{"compound": "a-InGaZnO4 (low density, 5.53 g/cc)", "system": "O atom (bonded to 1 In, 1 Ga and 1 Zn at 1.83 to 2.12 Å), pristine structure from quench run 8", "method": "r2SCAN with semicore states", "remark": "such values missed their lab check; a learned potential made the glass", "¹⁷O NMR quadrupolar coupling parameter C_Q [MHz]": 5.66}